Simulation summary

* HgPbSe₂ (P4̄m2): N12-SX E_mix (ref. HgSe and PbSe, both F4̄3m) 38.26 meV per atom